Computed values

YPb2 (space group Cmcm) was studied in DFT (r2SCAN), where its softest optical mode frequency at q = 0 (negative if unstable) equals 33.58 cm⁻¹.
Within DFT (r2SCAN), Sr4NiPtCu2P4 (space group Imm2) (+1% biaxial strain in the (001) plane) is found to have a softest optical mode frequency at q = 0 (negative if unstable) of 74.95 cm⁻¹.
Within DFT (LDA), 1T-SnSe$_{2}$ is found to have a softest optical mode frequency at q = 0 (negative if unstable) of 127.4 cm⁻¹.
Within MACE-MPA-0 (machine-learned potential), orthorhombic Cu$_{2}$GeS$_{2}$Se (space group Imm2, #44) (+1% biaxial strain in the (001) plane) is found to have a softest optical mode frequency at q = 0 (negative if unstable) of 65.47 cm⁻¹.
tetragonal ZrMo$_{2}$N$_{3}$ (space group P4/nmm, #129) was studied in PET-OMat-S (machine-learned potential), where its softest optical mode frequency at q = 0 (negative if unstable) equals -91.56 cm⁻¹.
trigonal SrMg$_{2}$H$_{6}$ (space group P$\bar{3}$1m, #162) (-0.75% biaxial strain in the (11-20) plane) was studied in vdW-DF-C09, where its softest optical mode frequency at q = 0 (negative if unstable) equals 44.92 cm⁻¹.
orthorhombic ordered Hf$_{0.5}$Ti$_{0.5}$SiO$_{4}$ (space group C222, #21) (-1.5% uniaxial strain along [010]) was studied in DFT (PBEsol), where its softest optical mode frequency at q = 0 (negative if unstable) equals 120.8 cm⁻¹, its mean κ$_{lat}$ (T = 300 K) equals 6.601 W/(m K) and its direction-averaged lattice contribution to the thermal conductivity at 300 K with every element isotopically pure equals 6.614 W/(m K).
triclinic RbAsCl$_{3}$F (space group P1, #1) (-3% biaxial strain in the (001) plane) was studied in DFT (PBEsol), where its softest optical mode frequency at q = 0 (negative if unstable) equals 50.95 cm⁻¹, its relative permittivity ε$_{r}$ (electronic contribution, averaged over directions) equals 2.838 and its long-wavelength refractive index n$_{∞}$ averaged over polarisation directions equals 1.685.
cubic ordered NiSn$_{1.25}$Ge$_{0.75}$ (space group P$\bar{4}$3m, #215) (+1.6% uniaxial strain along [001]) was studied in DFT (r2SCAN), where its softest optical mode frequency at q = 0 (negative if unstable) equals 57.34 cm⁻¹.
cubic Cs$_{2}$NaInH$_{6}$ (space group Fm$\bar{3}$m, #225) was studied in PBEsol+D3(BJ)-ATM, where its softest optical mode frequency at q = 0 (negative if unstable) equals 80.82 cm⁻¹, its relative permittivity ε$_{r}$ (electronic contribution, averaged over directions) equals 4.261, its long-wavelength refractive index n$_{∞}$ averaged over polarisation directions equals 2.064 and its optical anisotropy Δn (n$_{e}$ − n$_{o}$) equals 0.000.
tetragonal Y$_{3}$Rh$_{2}$Ag (space group P4/mmm, #123) was studied in DFT (PBEsol), where its softest optical mode frequency at q = 0 (negative if unstable) equals 60.06 cm⁻¹.
triclinic ordered TiS$_{2}$Br$_{1.5}$Cl$_{0.5}$ (space group P1, #1) was studied in SevenNet-0+D3(BJ) (machine-learned potential), where its softest optical mode frequency at q = 0 (negative if unstable) equals 58.43 cm⁻¹.